First-principles data

Crystal  Symmetry  System  Theory  Remark  Result
bare Cu2O(111) surface  -  N atom (bonded to 2 C and Si) of intact adsorbed SiMe2(NMe2)2, coverage = 0.81/nm2  r²SCAN ΔSCF on r²SCAN+rVV10 geometries  not checked against measurements; another termination may be more stable; the surface is metastable, as it has a lower form  N 1s binding energy shift relative to N bonded to 2 C and one Si in gas-phase SiMe2(NMe2)2 0.35 eV; N 1s core-level shift in the initial-state approximation, referenced to N bonded to 2 C and Si in gaseous Me2Si(NMe2)2 1.79 eV; N 1s core-level shift due to final-state relaxation (reference: nitrogen attached to 2 C and one Si in an isolated SiMe2(NMe2)2 molecule) -1.44 eV
clean Pt(111)  -  reaction SiH2Cl2 → SiH2Cl* + Cl* (dissociative adsorption), cell cross-section 1.07 nm² parallel to the surface  r²SCAN+rVV10  not checked against measurements; its electronic state is in doubt  reaction energy with the separated reactants as the zero of energy, to the product -1.57 eV
SiO2 on Si0.75Ge0.25(110) strained to Si  -  added P atom (bonded to 2 O at 1.61 to 1.62 Å and 1 Si at 2.34 Å; 1.5 Å into the amorphous SiO2 from the interface) at a Si dangling bond (backed by two O and one Si) with P in place of the Si (charge 0; 1.5 Å into the amorphous SiO2 from the interface) in a stack  HSE06 ΔSCF  atoms' shifts narrowly missed their lab check; one small model of the interface  phosphorus 2p3/2 core-electron binding energy (ref. Si0.75Ge0.25 VBM, single-line experimental calibration) 131.18 eV
bare TiN(100)  -  Si atom (in SiH2; bonded to 2 H, and to N of the surface) of the adsorbed product of the step SiH3* → SiH2* + H* (earlier: SiH3(NiPr2) dissociates at its bond to NiPr2), coverage 0.86 per nm²  r²SCAN+rVV10  the product may have lower forms  silicon–hydrogen bond length 1.59 angstrom; distance from adsorbate Si to the bonded surface N atom 1.81 angstrom; height relative to the topmost heavy atom of the surface before adsorption 1.8 angstrom
α-cristobalite SiO2(101) with 4.9 Q³ silanols/nm²  -  O atom (in ClHOSb; bonded to H and Sb; accepting an H bond from O, donating an H bond to O) of the adsorbed product of the step O-SbCl2* + H2O → O-SbCl(OH)* + HCl (earlier: SbCl3 binds at O-H and loses Cl as HCl), coverage = 0.61/nm2  PBEsol ΔSCF on r²SCAN+rVV10 geometries  its lab check passed, but had no case like this; the product may have lower forms; less sure, as electrons probably drifted into a level that the hole pulls down  O 1s core-level binding energy (CLBE, from the surface's pre-adsorption vacuum level, aligned to one measured peak) 537.94 eV; O 1s binding energy shift relative to the substrate peak 0.00 eV
H interstitial in amorphous In-Ga-Zn-O (In:Ga:Zn = 1:3:2)  -  site-averaged value  DD-PBE0 + transition-state theory with r²SCAN prefactors  a learned potential made the glass; not checked against measurements; in r2SCAN it would probably ionise first at some sites; leaves out hops that are too fast for the theory, which lowers the mean  order of magnitude (log10) of the per-second rate of the lowest-barrier H hop among the metals at 400 °C, charge state -1 6.7
substitutional Ag on the Ti site in amorphous Ti42Si8N50  -  sample mean, one value per site  PBEsol on r²SCAN geometries  not checked against measurements; a learned potential made the glass; other atoms move most in some hops; only 2 sites gave a value; sites were chosen for an easy hop of the host's atom  Ea(vacancy hop) − Ea(Ti self-hop), from barrier difference minus vacancy binding -0.49 eV
one H dopant at a first-layer Ir lattice site of the Ir(100) slab  -  H in a side position in the vacancy, including vacancy formation  RPBE on rescaled rev-vdW-DF2 geometries  the same calculation in rev-vdW-DF2 missed its lab check on pure metals; the real surface reconstructs, unlike this one; metastable, as the impurity lies lower away from the site  defect formation energy of substitutional H at Ir site, referenced to gaseous ½ H2 and elemental solid Ir 0.87 eV; impurity segregation energy, E(this site) − E(same site type 3.8 Å deep) -1.10 eV
gaseous SnBr4  -  name: tin tetrabromide  binary-encounter-Bethe (BEB) theory on G0W0 levels//ωB97X-D3(BJ)  this method missed its lab check  maximum total electron-impact ionization cross section 20.1 Å²
amorphous In-Ga-Zn-O (In:Ga:Zn = 3:2:1)  -  O atom (bonded to 2 In and 1 Ga; 3.35 Å from the defect) at an O vacancy (charge +2; the missing O was bonded to 2 In and 1 Ga; nearest metals Ga at 2.1 Å, In at 2.4 Å, In at 2.4 Å, In at 3.5 Å and Ga at 3.7 Å)  HSE06 on r²SCAN geometries  such values missed their lab check; a learned potential made the glass  C_Q(¹⁷O) 5.73 MHz
fluorinated anatase TiO2 (101) surface, F coverage 5.2 nm⁻² terminal and 5.2 nm⁻² bridging  -  etch step *TiF2 + HF(g) → *TiF2-F + H (on 1 O) (HF splitting its H-F bond), computational cell spanning 1.16 nm² in the surface plane  transition-state theory on r²SCAN+rVV10  not checked against measurements  decadic logarithm of the barrier-crossing frequency per vacant site in s⁻¹ from the gas at 1 Torr and 25 °C -11.3; decadic logarithm of the barrier-crossing frequency per vacant site in s⁻¹ from the gas at 1 Torr and 250 °C -5.6; decadic logarithm of the barrier-crossing frequency per vacant site in s⁻¹ from the gas at 1 Torr and 600 °C -2.5; log10 of the elementary-step rate constant in s⁻¹ from the adsorbed state at T = 25 °C -5.5; log10 of the elementary-step rate constant in s⁻¹ from the adsorbed state at T = 250 °C 1.7
c-In2O3  -  magnesium–gallium complex (Mg_{In}–Ga_{In}), charge 0, spin 1/2, on the In site with 6 O at a mean 2.18 Å and the In site with 6 O at a mean 2.19 Å, about C1 symmetry, nucleus: In with 6 O at 2.13 to 2.29 Å, 4.7 Å from the atom with the most spin  HSE06  a lower, rearranged state exists; the isotropic part lacks core polarization  smallest-magnitude principal value of the ¹¹⁵In hyperfine tensor -57.8 MHz; intermediate-magnitude principal value of the ¹¹⁵In hyperfine tensor -65.2 MHz; largest-magnitude principal component of the indium-115 hyperfine interaction -65.7 MHz
reaction Ru(CH2CHCH2)2(cod)* → Ru(CH2CHCH2)(CH2CCH2)(cod)* + H* on Ru(0001) precovered with 7.5 NH per nm²  -  1.59 nm² cell, cod: 1,5-cyclooctadiene  harmonic transition-state theory on rev-vdW-DF2  this method missed its lab check on clean surfaces' barriers; the layer has a lower arrangement that the search missed; may be too fast, as any rise to the separated fragments isn't counted  log10(k1/s⁻¹), forward step, T = 200 °C 8.2; log10(k1/s⁻¹), forward step, T = 300 °C 9.0; log10(k1/s⁻¹), forward step, T = 400 °C 9.6
ordered Hf0.5Zr0.5O2  Pc  titanium–carbon complex (Ti_{Hf}–C_{O}), polar orthorhombic phase, alternating Hf/Zr (001) layers, charge state -1, S = 1/2, O site coordinated by 2 Hf and 1 Zr (average distance 2.11 Å), approximately C1 symmetry  r²SCAN on HSE06 geometries  this charge is never the stable one  net unpaired spin on all carbon atoms combined 0.67 electrons; net unpaired spin on all hafnium atoms combined 0.01 electrons; net unpaired spin on all oxygen atoms combined 0.21 electrons; net unpaired spin on all titanium atoms combined 0.09 electrons; net unpaired spin on all zirconium atoms combined 0.02 electrons
HfO2(-111) (monoclinic, hydroxylated, 2.3 terminal OH nm⁻² + 2.3 bridging OH nm⁻²)  -  Cl atom (in Cl2P; bonded to P) of reacted PCl3 (split into Cl2P (on Hf and O) and Cl (on Hf)), coverage = 0.76/nm2  PBEsol ΔSCF on r²SCAN+rVV10 geometries  its lab check passed, but had no case like this; other products may be lower  Cl 2p3/2 core-level binding energy (CLBE, from the surface's pre-adsorption vacuum level, aligned to one measured peak) 204.31 eV
N in-diffusion at the ferromagnetic Co(0001) surface  -  most weakly bound atom of a 10.5 atoms/nm² N adlayer (5 per cell), the rest remaining adsorbed, from its most stable subsurface site within 2.15 Å of the surface to its most stable site at a depth of 2.15–4.3 Å  BEEF-vdW on rescaled rev-vdW-DF2 geometries  not checked against measurements; metastable, as a structure with another adatom moved lies lower  overall electronic energy barrier (w/o ZPVE) 1.29 eV
cubic Y2O3  Ia-3  N on O's site next to N on O's site, charge +3, spin 1/2, about C1 symmetry, nucleus: Y with 5 O at 2.13 to 2.29 Å and 1 N at 2.58 Å, 2.58 Å from the atom with the most spin  DD-PBE0 on HSE06 geometries  the isotropic part lacks core polarization  isotropic HFCC of ⁸⁹Y -9.22 MHz; A_dip(⁸⁹Y) (A∥ = A_iso + 2A_dip) -1.56 MHz
amorphous In-Ga-Zn-O (In:Ga:Zn = 1:4:1)  -  O atom (neighbours Ga at 1.84 Å (which has 4 O), Ga at 1.85 Å (4 O), Ga at 1.87 Å (4 O)), quenched sample no. 3, free of defects, convolved with a 1 eV broadening function, energies calibrated on the observed peak of ZnO  r²SCAN with half a core hole  not checked against measurements; a learned potential made the glass  O K-edge XANES peak height (absolute cross section, peak 1 of 3) 1.08 Mb; peak absorption cross section at the oxygen K edge (2nd peak out of 3) 1.42 Mb; O K-edge XANES peak cross-section (peak 3 of 3) 0.47 Mb
amorphous Ga-Zn mixed oxide with a molar Ga-to-Zn ratio of 5:1  -  Ga atom (bonded to 5 O; to 4 O without the defect; 2.60 Å from the defect) at interstitial H (charge -1; as a hydroxyl; nearest metals Ga at 2.4 Å, Ga at 2.5 Å, Ga at 2.6 Å, Ga at 2.6 Å and Ga at 2.9 Å)  LAK on r²SCAN geometries  such values missed their lab check; a learned potential made the glass; metals trap two of the electrons; includes a lasting rearrangement of the glass  ⁷¹Ga quadrupole coupling C_Q (eQV_zz/h) 24.6 MHz
cubic W  Pm-3n  diffusion of interstitial iron  optB86b-vdW on r²SCAN geometries  the same calculation in r2SCAN missed its lab check  E_saddle,max − E_sub 4.81 eV
cleavage of the Mo–O bond by H3PO4 in water for the MoO2(OH)-OMoO2OH cluster model of MoO3  -  3 additional explicit H₂O, etchant at 1 mol L⁻¹, path starting with binding of the new group at the metal center  PBE0-D3(BJ)/SMD//B3LYP-D4  this method missed its lab check; includes the metal's uptake of water; the metal may hold too few waters; forms with a further bridge, which can be much lower, were left out  first transition-state free energy with respect to infinitely separated reactants (molybdenum–oxygen bond formation and hydrogen transfer, 25 °C) 18.4 kJ mol⁻¹; G_rel of the intermediate after coordination of a new non-water ligand to the metal and before bond cleavage (25 °C, reference: separated reactants) -16.3 kJ mol⁻¹; Gibbs energy of the Mo–O cleavage transition state (TS2) at 25 °C measured from the reactants at infinite separation 15.2 kJ mol⁻¹; ΔG of the product complex vs. separated reactants (25 °C) 1.2 kJ mol⁻¹
clean Mo(110)  -  band of the wag of CH2 bonded to two Mo and N (mixed with the rock of CH3 bonded to N; one mode per cell) at the reacting site after the step NMe2* → MeN=CH2* + H* (earlier: NMe2 is adsorbed alone), cell covering 1.1 square nanometres  PBEsol  such values missed their lab check in r2SCAN+rVV10; the product may have lower forms  vibrational frequency in the harmonic approximation 1167 cm⁻¹
S-substituted two-Si-backed N dangling bond in the interface region of Si3N4 on polar GaN surfaces  -  Ga-face (0001) GaN/a-Si3N4 interface 1, 5.4 Å into the Si3N4  HISS  one site in one model; not checked against measurements  passivation reaction energy (negative if exothermic) exchanging atoms with orthorhombic S8 and N2 molecules (Fermi level at mid-gap of GaN) -0.82 eV
amorphous Ga-Zn mixed oxide with a molar Ga-to-Zn ratio of 1:2  -  O atom (bonded to 4 Zn; 2.53 Å from the defect) at interstitial H (charge +1; as a hydroxyl; nearest metals Zn at 2.4 Å, Zn at 2.4 Å, Zn at 2.4 Å, Ga at 2.6 Å and Zn at 2.8 Å)  r2SCAN  not checked against measurements; a learned potential made the glass; includes a lasting rearrangement of the glass; without the cell's charged background, about 0.2 eV higher per unit of positive charge; with the core hole its sign may differ  initial-state chemical shift of the O 1s binding energy from its mean in the defect-free film -0.65 eV; change in the atom's initial-state O 1s binding energy on introducing the defect -0.48 eV
H transfer to the surface (SiH4* → SiH3* + H*) on the Si-terminated NbSi2(10-12) slab with a preadsorbed Cl layer of 9.1 atoms nm⁻²  -  1.53 nm² of surface per periodic cell  harmonic transition-state theory on RPBE//rev-vdW-DF2  the layer has a lower arrangement that the search missed; the surface itself rearranges; the layer rearranges into a higher form than its reference, and a lower one may exist; the search may have missed a lower arrangement of the layer; may include a further rebuilding of the surface; the barrier may be far too high, as the top wasn't joined to the reactant; any barrier to entering the layer is left out; no saddle, as the path falls straight to the products  log10 of the reactive uptake coefficient at 300 °C, excluding site blocking by the layer -11.3
amorphous-phase CaMgSi2O6  -  reaction Si-O + HF → Si-F + H-O of one molecule with one Si-O bond, lowest obtained in a survey of bonds of the same type  r²SCAN on r²SCAN+rVV10 geometries  barely checked against measurements; a learned potential made the glass; probably about 0.2 eV too low, to judge by coupled cluster on molecules; the search is unsure in glasses with a metal; the molecule may have easier ways to react; the attacked bond doesn't fully break  TS energy (relative to the isolated molecule and bare glass) -0.29 eV
gaseous SiCl3(hmds)⁻  -  doublet, anion of: (bis(trimethylsilyl)amino)trichlorosilane  ωB97X-D3(BJ)  -  highest Cl Hirshfeld spin population 0.18; Hirshfeld spin population on the bis(trimethylsilyl)amido ligand 0.08
β-Si3N4  -  iron in an interstitial position, neutral charge state, spin moment 2 μB, defect density 1×10²⁰ cm⁻³, orientationally averaged  PBEsol (partly with r²SCAN force constants) + T-matrix and Boltzmann transport  the same calculation in r2SCAN missed its lab check; leaves out scattering by the defect's spin or reorientation; may not be converged in the phonon mesh; this method makes the pure crystal's conductivity far too high; rough, as an atom is too loosely held to be harmonic  phonon thermal conductivity at 300 K including only the defect's force-constant perturbation and not its mass 89.3 W m⁻¹ K⁻¹
tetragonal (P42/nmc) HfO2 with Y on 3.12% of the cation sites and P on 3.12% of the cation sites  -  stress-free, one quasi-random Hf30YPO64 cell  r²SCAN+rVV10  the tetragonal cell is distorted, and is tetragonal only on average  density ρ 10.171 g/cm³
zinc-blende GaP  F-43m  silicon–silicon complex (Si_{Ga}–Si_{Ga}), most stable geometry for each charge state  HSE06  the pair may not be bound; not checked against measurements  (1+/2+) double donor level above the valence band 1.71 eV; dε(+2/+1)/dP, referenced to the VBM -7 meV/GPa; pressure coefficient of EC − ε(+2/+1) -13 meV/GPa
gas-phase ion-pair formation e⁻ + La(NHMe)3 → La(NHMe)2⁺ (rearranged) + NHMe⁻ + e⁻  -  -  PBE0-D3(BJ)//ωB97X-D3(BJ)  not checked against measurements  thermochemical threshold Eth(0 K) 7.90 eV
amorphous In-Zn mixed oxide with a molar In-to-Zn ratio of 1:1  -  In atom (bonded to 6 O at 2.09 to 2.27 Å), no defects, quench #7  LAK on r²SCAN geometries  such values missed their lab check, which had only other elements; a learned potential made the glass  C_Q(¹¹⁵In) 161 MHz